r²SCAN run on tetragonal Ni7Al [I4/mmm], (100) slab, 8.7 Å thin film finished: ⟨dNN⟩ = 2.422 Å, film thickness measured between the outermost atomic centers = 7.068 Å, minimum interatomic distance = 2.388 Å
r2SCAN+rVV10 run on monoclinic TiMn2S6 [C2/m], ultrathin sheet, 1L finished: ⟨dNN⟩ = 2.346 Å, separation of the outermost nuclei along the surface normal = 2.805 Å, a-axis lattice constant = 3.369 Å, b = 17.37 Å
HSE run on gamma-tellurium(IV) oxide, (100) slab, 8.6 Å thin film finished: ⟨dNN⟩ = 1.858 Å, film thickness measured between the outermost atomic centers = 9.831 Å, minimum interatomic distance = 1.781 Å
r²SCAN run on tetragonal TiTaCo2 [P4/mmm], (110) slab, 4.0 Å thin film finished: ⟨dNN⟩ = 2.449 Å, film thickness measured between the outermost atomic centers = 2.186 Å, minimum interatomic distance = 2.434 Å
r²SCAN run on C40 vanadium disilicide [P6222], (11-20) slab, 7.5 Å thin film finished: ⟨dNN⟩ = 2.447 Å, film thickness measured between the outermost atomic centers = 6.753 Å, minimum interatomic distance = 2.396 Å
r²SCAN run on PdAuIn4 [P4/mmm], (101) surface, 3.7 Å film finished: ⟨dNN⟩ = 2.714 Å, film thickness measured between the outermost atomic centers = 1.614 Å, minimum interatomic distance = 2.689 Å
GGA-PBEsol run on hexagonal Mg3La3IrPd2 [P-62m], (10-10) slab, 13.0 Å thin film finished: ⟨dNN⟩ = 2.834 Å, film thickness measured between the outermost atomic centers = 11.44 Å, minimum interatomic distance = 2.703 Å
r²SCAN run on cubic TaPtCuZn [F-43m], (110) slab, 4.3 Å thin film finished: ⟨dNN⟩ = 2.600 Å, film thickness measured between the outermost atomic centers = 2.758 Å, minimum interatomic distance = 2.555 Å
r²SCAN run on tetragonal MgHf2Zr [P4mm], (110) slab, 8.8 Å thin film finished: ⟨dNN⟩ = 3.008 Å, film thickness measured between the outermost atomic centers = 6.605 Å, minimum interatomic distance = 2.961 Å
r²SCAN run on LaGa3Al [I4mm], (100) surface, 11.2 Å film finished: ⟨dNN⟩ = 2.719 Å, film thickness measured between the outermost atomic centers = 9.323 Å, minimum interatomic distance = 2.496 Å
HSE run on rhombohedral Mg2Zn3Se2Te3 [R3m], (11-20) slab, 4.3 Å thin film finished: ⟨dNN⟩ = 2.541 Å, film thickness measured between the outermost atomic centers = 3.123 Å, minimum interatomic distance = 2.389 Å
r²SCAN run on orthorhombic ScHfNi [Pnma], (001) slab, 3.8 Å thin film finished: ⟨dNN⟩ = 2.428 Å, film thickness measured between the outermost atomic centers = 2.400 Å, minimum interatomic distance = 2.410 Å
r²SCAN run on TaO2 [P21/c], (001) surface, 10.1 Å film finished: ⟨dNN⟩ = 1.937 Å, film thickness measured between the outermost atomic centers = 9.644 Å, minimum interatomic distance = 1.845 Å
r2SCAN+D3(BJ) run on orthorhombic BiSbSe3 [Pmn21], ultrathin sheet, 2-layer finished: ⟨dNN⟩ = 2.686 Å, separation of the outermost nuclei along the surface normal = 11.42 Å, mean interlayer distance = 6.111 Å
r²SCAN run on tetragonal Mn4Co3Ni [I4/mmm], (100) slab, 4.0 Å thin film finished: ⟨dNN⟩ = 2.433 Å, film thickness measured between the outermost atomic centers = 2.163 Å, minimum interatomic distance = 2.396 Å
GGA-PBEsol run on CsSnF2Br [Cm], (010) surface, 10.7 Å film finished: ⟨dNN⟩ = 2.358 Å, film thickness measured between the outermost atomic centers = 9.713 Å, minimum interatomic distance = 2.008 Å